Calculated properties

FeCo7 [P4/mmm] by LDA → magnetization M 1.69 μ_B/atom
Lu5V2C7 [Cmmm] by PBE → magnetization M 0.00 μ_B/atom
pyrophanite (manganese titanate), (0001) biaxial strain, ε = -3% by PBEsol → magnetization M 0.00 μ_B/atom
Mn2NiZnAl4 [Pmmm] by LDA → magnetization M 0.60 μ_B/atom
MnRuPt3Ni3 [P4mm], +3% biaxial strain in (001), no Poisson relaxation by PBE → magnetization M 1.06 μ_B/atom
YMnAl [P4/nmm], constrained to the YMnSi lattice by PBEsol → magnetization M 0.69 μ_B/atom
Cs3MoF6 [Fm-3m], at 15 GPa by rSCAN → magnetization M 0.30 μ_B/atom
Mn2InSb [P-6m2] by rSCAN → magnetization M 1.30 μ_B/atom
MnCo7 [Cmm2], +3% uniaxial strain parallel to [100] by PBE → magnetization M 1.71 μ_B/atom
Hf2Fe3Ge [P63/mmc] by PBE → magnetization M 0.67 μ_B/atom
CoAgCu2 [P4/mmm] by PBEsol → magnetization M 0.42 μ_B/atom
CoNiB [Ima2] by AM05 → magnetization M 0.11 μ_B/atom
CdCuAl4O8 [F-43m], +1% biaxial strain in the (001) plane by PBE → magnetization M 0.07 μ_B/atom
Fe2Pt3Pd3 [P-4m2] by PBEsol → magnetization M 1.08 μ_B/atom
MgAg2CoF7 [Ima2] by r2SCAN → magnetization M 0.00 μ_B/atom
AgCrO2 [C2/m], +0.75% biaxial strain in the (010) plane by PBEsol → magnetization M 0.00 μ_B/atom
FePd3 [P4/mmm], constrained to the FeCo3 lattice by r2SCAN → magnetization M 0.94 μ_B/atom; vs experiment: unstrained FePd3 (Cu3Au type, Pm-3m): saturation moment per atom 1.06 μB (300 K)
Cr2PbGeI2, sheet, +1% biaxial strain in its plane by PBEsol → magnetization M 1.36 μ_B/atom
MgCoO2 [P3m1] by PBE (remark: not the ground state) → magnetization M 0.75 μ_B/atom
ordered VS1.75Se0.25 [R3m] by PBE → magnetization M 0.27 μ_B/atom
rubidium nickel chloride [P63/mmc] by PBE+U → magnetization M 0.40 μ_B/atom
Fe3MnPtNi [P4mm], -2.25% biaxial strain in (001), no Poisson relaxation by r2SCAN → magnetization M 2.05 μ_B/atom
V2TaMoS8 [P-6m2], (0001) biaxial strain, ε = +1.5% by PBE+D3(BJ) → magnetization M 0.16 μ_B/atom
Ni4O5 [Cmcm] by r2SCAN → magnetization M 0.67 μ_B/atom